Formula; Space group; Method; Remark; Enthalpy of formation [eV per atom]
PbZn4SeTe4; No. 139; PET-MAD-S 1.6 (machine-learned potential); -; -0.31
Hf2TeSe3; Cm; MS1; doubtful: it includes the strain energy of another functional's geometry; -1.22
BaGaSi; No. 187; r2SCAN meta-GGA; -; -0.56
In2AlGaN3Sb; No. 8; TPSS; doubtful: it includes the strain energy of another functional's geometry; -0.05
CoCu2; No. 12; DFT-LDA; doubtful: it includes the strain energy of another functional's geometry; 0.18
Mg5Zn; No. 189; DFT-LDA; -; 0.00
B8P3As4Sb; No. 6; r2SCAN meta-GGA; -; -0.14
Lu4Si3GeS4; No. 121; DFT (PBEsol); -; -1.33
Ga3AlSbAs3; No. 25; r2SCAN meta-GGA; -; -0.40
AuAsS2; No. 6; rev-vdW-DF2; -; 0.00
IrRh2Ga3; No. 123; BLYP; -; -0.41
Y4In2O9; No. 8; r2SCAN+D3(BJ)-ATM; doubtful: it includes the strain energy of another functional's geometry; -3.16
Li2InGaS4; No. 82; optB88-vdW; doubtful: it includes the strain energy of another functional's geometry; -1.14
BaSrO8; C2; vdW-DF2; -; -1.53
Ca2Ag3La; No. 123; SCAN+rVV10; doubtful: it includes the strain energy of another functional's geometry; -0.31
Mg2ZrIn; No. 123; r2SCAN+SOC; -; -0.27